HSE06 hybrid DFT gives tetragonal Sr<sub>4</sub>Sb<sub>2</sub>Te (space group I-42d) a computed smallest direct gap of 2.00 eV.
HSEsol predicts that tetragonal CuZnMnGaO<sub>4</sub> (space group I-4) has a computed smallest direct gap of 0.68 eV, a ρ<sub>calc</sub> of 5.56 g/cm³ and an energy above the lowest-energy combination of other phases of 154 meV/atom.
r2SCAN meta-GGA predicts that rhombohedral Ba<sub>2</sub>WPN<sub>5</sub> (space group R3m) has a computed smallest direct gap of 2.53 eV.
Measurements on Sc2O3 (bixbyite, Ia-3) find a band gap of 6.3 eV. r2SCAN meta-GGA gives monoclinic scandia (space group Cm) a computed smallest direct gap of 4.68 eV.